Calculated properties

r2SCAN meta-GGA gives Ag₂ScYGe₂ [P3m1, No. 156] a density ρ of 6.878 g/cm3, an average nearest-neighbor distance of 2.719 Å, a lattice parameter a of 4.405 Å, a c lattice constant of 7.110 Å and a mean distance between the Ag site and its first-shell neighbors of 2.714 Å.

r2SCAN meta-GGA predicts that Be₅HgS₃Se₃ [P3m1, No. 156] has a density ρ of 4.581 g/cm3, an average nearest-neighbor distance of 2.192 Å, a lattice parameter a of 3.644 Å, a c lattice constant of 18.24 Å and a ⟨d⟩ from the Be site to its 4 NNs of 2.208 Å.